{"compound": "Ca4SSe3", "space_group": "Cmmm, orthorhombic", "method": "r2SCAN", "Voigt–Reuss–Hill shear modulus [GPa]": 37.64, "E_VRH [GPa]": 91.69, "Poisson's ratio (Hill)": 0.218, "longitudinal sound velocity vl (polycrystalline) [km s⁻¹]": 5.463, "transverse sound velocity vt of the polycrystalline aggregate [km s⁻¹]": 3.280}
{"compound": "Cr3Al2B2", "space_group": "Cmmm, orthorhombic", "method": "PET-OMat-S (machine-learned potential)", "remark": "not the ground state", "Voigt–Reuss–Hill shear modulus [GPa]": 123.7, "E_VRH [GPa]": 303.8, "Poisson's ratio (Hill)": 0.228, "longitudinal sound velocity vl (polycrystalline) [km s⁻¹]": 8.288, "transverse sound velocity vt of the polycrystalline aggregate [km s⁻¹]": 4.919, "θD^el [K]": 734.9}